Crystal  Symmetry  Case  Functional  Remark  Result
reaction Ni(tmeda)Cl2* → Ni(CH3N(CH2)CH2CH2N(CH3)CH3)Cl2* + H* on Ni/Si-terminated NiSi(111) precovered with 3.9 I per nm²  -  1.54 nm² cell, tmeda: tetramethylethylenediamine  harmonic transition-state theory on r2SCAN+rVV10//rev-vdW-DF2  the same calculation in rev-vdW-DF2 missed its lab check on clean surfaces' barriers; the barrier may be too high, as the path starts above the reactants' lowest state; the barrier may be too low, as DFT didn't follow the whole path; may be too fast, as any rise to the separated fragments isn't counted; may be bound too weakly, as this method favours another spin  log10 of the forward rate constant in s⁻¹ (200 °C) -7.3; log10 of the forward rate constant in s⁻¹ (300 °C) -3.7; log10 of the forward rate constant in s⁻¹ (400 °C) -1.1
C-type Y₂O₃  -  Zr_Y, 6-fold O-coordinated Y site, mean distance 2.28 Å, total magnetic moment 1 μB for q = 0 and 0 μB for q = -1, metastable configuration for q = -1  r2SCAN meta-GGA  the host itself traps this carrier about as well; this method missed its lab check  transition level above valence band (0/-1) 4.66 eV; transition level below conduction band (0/-1) 0.01 eV
transition state of the gas-phase protolysis Pt(CH3)(NH2)2Cp + NH3 → Pt(NH2)3Cp + CH4  -  singlet pathway  ωB97X-D3(BJ)  -  magnitude of the imaginary frequency 1330 cm-1; Pt-H distance (additional bond between the two reactants) 1.88 Å; Pt-H Mayer bond order (additional bond between the two reactants) 0.14; total Hirshfeld charge on the first reactant's atoms 0.08 e
amorphous In-Ga-Zn oxide (In:Ga:Zn = 1:3:2)  -  In atom (bonded to 5 O and 1 H; to 6 O without the defect; 2.03 Å from the defect) at an O vacancy holding one H (charge +1; as H on metal; the missing O was bonded to 2 In, 1 Ga and 1 Zn; nearest metals In at 2.0 Å, Zn at 2.1 Å, In at 2.4 Å, Ga at 3.0 Å and Ga at 3.3 Å)  LAK on r2SCAN geometries  such values missed their lab check, which had only other elements; a learned potential made the glass  quadrupole coupling C_Q of ¹¹⁵In 148 MHz
clean Ir(111)  -  Cl atom (bonded to W, and to Ir of the surface; one of 4 alike) of intact adsorbed WCl6, at a coverage of 0.98/nm²  r2SCAN ΔSCF on r2SCAN+rVV10 geometries  not checked against measurements; at best metastable, as a reacted form is lower  core-level Cl 2p3/2 binding-energy shift (relative to Cl bonded to W in gaseous WCl6, after adding the adsorbate-free surface's work function) -2.00 eV; initial-state part of the Cl 2p3/2 shift (relative to Cl bonded to W in gaseous WCl6, after adding the adsorbate-free surface's work function) 0.28 eV; final-state (screening) part of the Cl 2p3/2 shift (relative to Cl bonded to W in gaseous WCl6, after adding the adsorbate-free surface's work function) -2.28 eV
boron diffusion along the Σ9 (221)[11̄0] symmetric tilt grain boundary in bcc W  -  -  DFT (PBEsol)  the same calculation in r2SCAN missed its lab check  migration barrier of the interstitial B (along [1-10]) 1.22 eV; migration barrier of the interstitial B (along [11-4]) 2.30 eV
Al(Me-amd)Cl2 adsorbed on Al/Cu-terminated θ-CuAl2(101)  -  Me-amd: N,N'-dimethylacetamidinate  r2SCAN+rVV10//rev-vdW-DF2  the same calculation in rev-vdW-DF2 missed its lab check; some starts fell apart, so it may be short-lived  adsorption energy (negative if bound) -1.80 eV; formation energy (against Al(s), CH4(g), NH3(g), HCl(g) and H2(g)) -0.41 eV
orthorhombic Pca2₁ Hf₀.₅Zr₀.₅O₂  -  lattice-matched to the polar phase's (011) plane under +2% biaxial strain, own minimum-energy orientation, cation disorder from a single Hf₁₆Zr₁₆O₆₄ SQS  r2SCAN+rVV10  -  mean Bader charge of Hf 2.73 e; mean Bader charge of Zr 2.69 e; mean Bader charge of O -1.36 e
ZrSiO₄  I4₁/amd  V_Si, overall spin moment 0 μB when the defect charge is -2, 1 μB when it is -3, metastable arrangement when it is -2  HSE06 + one-dimensional multiphonon theory  one charge is never the lowest (negative U); a lower electronic state was found; the carrier changes its orbital on the way; one vibration describes it poorly; from an extrapolated curve; the repulsion is overstated; such values missed their lab check badly, and real capture can be far faster  direct multiphonon capture cross-section at 300 K (electron capture at charge -2) 2.5e-23 cm²; direct multiphonon capture cross-section at 450 K (electron capture at charge -2) 3.8e-22 cm²; direct multiphonon capture coefficient at 300 K (electron capture at charge -2) 1.4e-16 cm³/s; activation energy of the capture cross-section near 300 K (electron capture at charge -2) 0.19 eV
[Ga(C₅H₈NO₂)(H₂O)₄]²⁺ in aqueous solution  -  octahedral, singlet, ligand bound by 1 amine N and 1 carboxyl O; ligand, in any protonation state: L-prolinate  B3LYP-D4/C-PCM with no outer waters  -  highest harmonic wavenumber 3796 cm-1
Ge(100)-(2×1):Cl with one Cl per dimer Ge atom  -  one impact of a neutral 25 eV Ar atom, incidence normal to the surface, impact site 0.1 Å from the uppermost Ge atom, passing 0.70 Å from Cl sitting 2.0 Å above the top and 0.10 Å from Ge sitting at the top, target at 0 K, depths relative to the host's topmost atom, positive down  r2SCAN molecular dynamics  one trajectory, not a mean  kinetic energy of the projectile (at 1.2 fs) 25.01 eV; kinetic energy of the projectile (at 7.1 fs) 24.94 eV; kinetic energy of the projectile (at 13 fs) 24.04 eV; kinetic energy of the projectile (at 19.3 fs) 18.65 eV; kinetic energy of the projectile (at 25.5 fs) 8.60 eV; kinetic energy of the projectile (at 29.5 fs) 5.49 eV
adsorbed Ru monomer on clean HfO₂(1̄11) (monoclinic phase)  -  -  r2SCAN+rVV10  this method missed its lab check on metal adatoms; one such structure, met by chance  adsorption energy from the free atom, once it has entered or rearranged the surface -3.305 eV